We ran ωB97M-V//ωB97X-D3(BJ) on the gas-phase dissociative ionization e⁻ + GeHMe2Cl → GeHMe2⁺ + Cl + 2 e⁻ (remark: not checked against measurements) and found that its 0 K thermochemical threshold energy is 11.07 eV. When dissociative electron attachment to gas-phase SnH2Br yielding SnHBr⁻ + H is calculated with ωB97M-V//ωB97X-D3(BJ) (remark: not checked against measurements), the 0 K thermochemical threshold energy is 0.13 eV. When the gas-phase ion-pair formation e⁻ + VO2Br → VO2⁺ + Br⁻ + e⁻ is calculated with B2GP-PLYP-D3(BJ)//ωB97X-D3(BJ) (remark: not checked against measurements), the 0 K thermochemical threshold energy is 8.79 eV. When the gas-phase dissociative electron attachment e⁻ + iPrOH → CH3CHOH + CH3⁻ (parent molecule: isopropanol) is calculated with ωB97M-V//ωB97X-D3(BJ) (remark: not checked against measurements), the 0 K thermochemical threshold energy is 3.60 eV. We ran PBE0-D3(BJ)//ωB97X-D3(BJ) on the gas-phase dissociative ionization e⁻ + NbOBr2 → NbBr2⁺ + O + 2 e⁻ (remark: not checked against measurements) and found that its 0 K thermochemical threshold energy is 15.01 eV. We ran r²SCAN-D4//ωB97X-D3(BJ) on the gas-phase dissociative ionization e⁻ + Ge(NMe2)4 → Ge(NMe2)3⁺ + NMe2 + 2 e⁻ (remark: not checked against measurements) and found that its 0 K thermochemical threshold energy is 8.43 eV. We ran ωB97M-V//ωB97X-D3(BJ) on the gas-phase dissociative electron attachment e⁻ + InH3(NCMe) → InH2(NCMe) + H⁻ (NCMe: acetonitrile) (remark: not checked against measurements) and found that its 0 K thermochemical threshold energy is 2.41 eV. We ran r²SCAN-D4//ωB97X-D3(BJ) on the gas-phase dissociative electron attachment e⁻ + Te(tBu)F → TeF + tBu⁻ (remark: not checked against measurements) and found that its 0 K thermochemical threshold energy is 2.12 eV. When the gas-phase electron-impact dissociative ionization IrF + e⁻ → F⁺ + Ir + 2e⁻ is calculated with B2GP-PLYP-D3(BJ)//ωB97X-D3(BJ) (remark: not checked against measurements; includes a large, rough spin-orbit shift), the 0 K thermochemical threshold energy is 21.36 eV. We ran PBE0-D3(BJ)//ωB97X-D3(BJ) on the gas-phase ion-pair formation e⁻ + TaO(NH2) → TaO⁺ + NH2⁻ + e⁻ (remark: not checked against measurements) and found that its 0 K thermochemical threshold energy is 11.38 eV. We ran B2GP-PLYP-D3(BJ)//ωB97X-D3(BJ) on the gas-phase dissociative ionization e⁻ + LaCl2(OMe) → LaCl(OMe)⁺ + Cl + 2 e⁻ (remark: not checked against measurements) and found that its 0 K thermochemical threshold energy is 10.59 eV. We ran ωB97M-V//ωB97X-D3(BJ) on the process W(CF3)F5(g) + e⁻ → W(CF3)F4(g) + F⁺(g) + 2e⁻ (remark: not checked against measurements) and found that its 0 K thermochemical threshold energy is 21.72 eV. When the process e⁻ + SiF2(NH2)2 → SiF2(NH2) + NH2⁻ (dissociative attachment, gas phase) is calculated with PBE0-D3(BJ)//ωB97X-D3(BJ) (remark: not checked against measurements), the 0 K thermochemical threshold energy is 4.29 eV. We ran r²SCAN-D4//ωB97X-D3(BJ) on the gas-phase dissociative ionization e⁻ + GaMe(NEt2) → Ga(NEt2)⁺ + CH3 + 2 e⁻ (remark: not checked against measurements) and found that its 0 K thermochemical threshold energy is 8.22 eV. When the gas-phase ion-pair formation e⁻ + SnMe3Ph → SnMe3⁺ + Ph⁻ + e⁻ is calculated with ωB97M-V//ωB97X-D3(BJ) (remark: not checked against measurements), the 0 K thermochemical threshold energy is 8.61 eV. We ran B2GP-PLYP-D3(BJ)//ωB97X-D3(BJ) on the gas-phase dissociative ionization e⁻ + BCl3(NHMe2) → BCl3⁺ + HNMe2 + 2 e⁻ (remark: not checked against measurements) and found that its 0 K thermochemical threshold energy is 12.76 eV. We ran ωB97M-V//ωB97X-D3(BJ) on the gas-phase dissociative electron attachment e⁻ + GaH2(NEt2) → GaH(NEt2) + H⁻ (remark: not checked against measurements) and found that its 0 K thermochemical threshold energy is 2.71 eV. We ran CCSD(T)//ωB97X-D3(BJ) on the SnI + Cl⁻ channel of DEA to gaseous SnClI (remark: not checked against measurements) and found that its 0 K thermochemical threshold energy is 0.26 eV. When the gas-phase dissociative ionization e⁻ + Mo(OMe) → Mo⁺ + OCH3 + 2 e⁻ is calculated with PBE0-D3(BJ)//ωB97X-D3(BJ) (remark: not checked against measurements), the 0 K thermochemical threshold energy is 10.07 eV. When the fragmentation of an isolated GeCl3(OCH2CF3) molecule into GeCl3⁻ and OCH2CF3 upon electron attachment is calculated with ωB97M-V//ωB97X-D3(BJ) (remark: not checked against measurements), the 0 K thermochemical threshold energy is -0.27 eV. We ran r²SCAN-D4//ωB97X-D3(BJ) on the gas-phase ion-pair formation e⁻ + Ru(allyl)I(CO) → RuI(CO)⁻ + allyl⁺ + e⁻ (remark: not checked against measurements) and found that its 0 K thermochemical threshold energy is 8.95 eV. We ran ωB97M-V//ωB97X-D3(BJ) on dissociative electron attachment to gas-phase BF(OH)2 yielding B(OH)2⁻ + F (remark: not checked against measurements) and found that its 0 K thermochemical threshold energy is 6.70 eV. When the gas-phase dissociative ionization e⁻ + Nb(OMe) → Nb + OCH3⁺ (rearranged) + 2 e⁻ is calculated with PBE0-D3(BJ)//ωB97X-D3(BJ) (remark: not checked against measurements), the 0 K thermochemical threshold energy is 11.40 eV. We ran B2GP-PLYP-D3(BJ)//ωB97X-D3(BJ) on dissociative electron attachment to gas-phase AlOF2 yielding AlF2⁻ + O (remark: not checked against measurements) and found that its 0 K thermochemical threshold energy is 2.61 eV.